We ran HSE on MgBeGaF7 (P213) and found that its ΔE_f is -3.21 eV atom⁻¹.

We ran r²SCAN on a (001) slab of NiRh3Al5O (P-4m2, No. 115) (non-spin-polarized) and found that its specific surface energy is 0.65 J/m2.

We ran the study of doping limits (r2SCAN+rVV10, against HSE06's band edges) on Rb2InI3F2 (P4/mmm, No. 123) and found that its depth of the n-type pinning level below the bottom of the conduction band is 0.58 eV.

We ran r²SCAN on V5O6 (P3112, No. 151) and found that its mass per unit volume is 5.25 g cm⁻³ and its cohesive energy (E_coh) is 6.13 eV atom⁻¹.

When Li2BaAl2O2N2 (P4/m) is calculated with r²SCAN, the mean atomic volume is 11.6 Å^3/atom.

When SrBiSe2 (P4/mmm, No. 123) is calculated with r2SCAN+rVV10, the mean atomic volume is 29.4 Å^3/atom.

We ran HSE on SrTe2O7 (P31, No. 144) and found that its theoretical E_g is 1.83 eV.

When LiInHf2S6 (I41/amd) is calculated with r2SCAN+rVV10, the K_0 is 56 GPa.

We ran r²SCAN on a (8-3-52) slab of Zr6Ru6OsAl (R-3, No. 148) and found that its specific surface energy is 2.56 J/m2.

When CdInAlSnN4 (I-4, No. 82) is calculated with r²SCAN, the ΔE_f is -0.35 eV atom⁻¹.

We ran HSE on Rb3SrIO6 (C2/c, No. 15) and found that its theoretical E_g is 3.60 eV.

We ran r²SCAN on Zr6Os4Hg3 (I4/mmm, No. 139) and found that its ΔE_f is -0.43 eV atom⁻¹.